{"compound": "a-InGaZnO (In:Ga:Zn = 2:1:1)", "system": "O atom (bonded to 3 In and 1 Zn; to 2 In and 1 Zn without the defect; 2.54 Å from the defect) at interstitial H (charge -1; as H on metal; nearest metals Zn at 1.6 Å, In at 2.0 Å, In at 2.4 Å, Zn at 2.8 Å and Ga at 3.7 Å)", "method": "LAK on r²SCAN geometries", "remark": "such values missed their lab check; a learned potential made the glass; usually not the lowest form at this charge; includes a lasting rearrangement of the glass", "quadrupole coupling C_Q of ¹⁷O [MHz]": 3.05}